DFT results

At the an independent-particle absorption spectrum (r2SCAN, shifted to HSE06's gap) level, CuAlSn2P4 [I-4] (gap: HSE06, wavelength: 589, thickness: 100) shows a theoretical height of the onset of absorption above the band gap of 0.08 eV, a refractive index at 589 nm of 4.14 and a birefringence at 589 nm of 0.123.
Experiment gives SbSI (phase not stated) a refractive index of 2.7 (least principal value). According to r2SCAN+D4, antimony sulfoiodide [C2/m] (gap: own, wavelength: 589, thickness: 500) has a theoretical height of the onset of absorption above the band gap of 0.10 eV, a theoretical Kane energy of the transition across the least direct gap of 1.18 eV, a spread of the onset of absorption between polarisations of 0.22 eV, an absorption coefficient at 589 nm of 5.35 per μm, a limiting solar efficiency of a film 500 nm thick of 24.4 % and a refractive index at 589 nm of 3.83.
At the an independent-particle absorption spectrum (r2SCAN+rVV10, shifted to HSE06's gap) level, CsAsH2 [Amm2] (gap: HSE06, wavelength: 589, thickness: 500) shows a theoretical height of the onset of absorption above the band gap of 1.10 eV, a spread of the onset of absorption between polarisations of 0.66 eV, an absorption coefficient at 589 nm of 0.00 per μm, a limiting solar efficiency of a film 500 nm thick of 2.7 %, a refractive index at 589 nm of 2.08 and a birefringence at 589 nm of 0.041.
At the an independent-particle absorption spectrum (r2SCAN, shifted to HSE06's gap) level, Na2LiSb [P63/mmc] (gap: HSE06, wavelength: 760, thickness: 500) shows a theoretical height of the onset of absorption above the band gap of 0.10 eV and a spread of the onset of absorption between polarisations of 0.58 eV.
According to PBE+D3, bismuth sulfobromide [Pnma] (gap: own, wavelength: 589, thickness: 500) has a theoretical height of the onset of absorption above the band gap of 0.42 eV, a theoretical Kane energy of the transition across the least direct gap of 0.00 eV, a spread of the onset of absorption between polarisations of 0.17 eV, an absorption coefficient at 589 nm of 2.40 per μm, a limiting solar efficiency of a film 500 nm thick of 18.3 % and a refractive index at 589 nm of 3.61.
According to an independent-particle absorption spectrum (r2SCAN, shifted to G0W0's gap), InZrCl4F [C2/m] (gap: G0W0, wavelength: 230, thickness: 500) has a theoretical height of the onset of absorption above the band gap of 0.46 eV, a refractive index at 230 nm of 2.52 and a birefringence at 230 nm of 1.238.
In experiments on BPO4 (I-4), the refractive index is 1.597 (high-cristobalite type, at 589 nm, mean index) and the size of the birefringence is 0.0056 (at 589 nm). According to an independent-particle absorption spectrum (r2SCAN, shifted to HSE06's gap), cristobalite-type boron phosphate [I-4] (gap: HSE06, wavelength: 589, thickness: 500) has a theoretical height of the onset of absorption above the band gap of 0.97 eV, a refractive index at 589 nm of 1.58 and a birefringence at 589 nm of 0.013.
At the an independent-particle absorption spectrum (r2SCAN, shifted to HSE06's gap) level, Sb16O23 [P-421m] (gap: HSE06, wavelength: 589, thickness: 500) shows a theoretical height of the onset of absorption above the band gap of 0.24 eV, a refractive index at 589 nm of 2.22 and a birefringence at 589 nm of 0.061.
At the r2SCAN+rVV10 level, TaNbTe2I2 [Cm] (gap: own, wavelength: 1385, thickness: 500) shows a theoretical height of the onset of absorption above the band gap of 0.05 eV, a refractive index at 1385 nm of 2.89 and a birefringence at 1385 nm of 0.427.
At the an independent-particle absorption spectrum (r2SCAN, shifted to HSE06's gap) level, silver orthovanadate [R3c] (gap: HSE06, wavelength: 589, thickness: 500) shows a theoretical height of the onset of absorption above the band gap of 0.41 eV, a spread of the onset of absorption between polarisations of 0.15 eV, an absorption coefficient at 589 nm of 0.00 per μm, a limiting solar efficiency of a film 500 nm thick of 7.8 %, a refractive index at 589 nm of 2.47 and a birefringence at 589 nm of 0.027.
According to an independent-particle absorption spectrum (r2SCAN+rVV10, shifted to HSE06's gap), Ra2MgCl6 [Fm-3m] (gap: HSE06, wavelength: 589, thickness: 500) has a theoretical height of the onset of absorption above the band gap of 0.46 eV, a spread of the onset of absorption between polarisations of 0.00 eV, an absorption coefficient at 589 nm of 0.00 per μm, a limiting solar efficiency of a film 500 nm thick of 0.0 %, a refractive index at 589 nm of 1.83 and a birefringence at 589 nm of 0.000.